We ran B3LYP-D4/C-PCM with no outer waters on aqueous [Fe(HP2O7)(OH)(H2O)3]⁻ (octahedral, sextet, ligand bound by 2 phosphoryl O, protonated at phosphoryl O; ligand, in any protonation state: pyrophosphate) and found that its shortest bond length from Fe to the ligand's phosphoryl O is 1.947 Å, its longest bond length from Fe to the ligand's phosphoryl O is 2.004 Å, its bond length R(Fe–OH) is 1.869 Å, its length of the shortest Fe–OH₂ bond is 2.154 Å and its maximum Fe–O distance to coordinated water is 2.202 Å.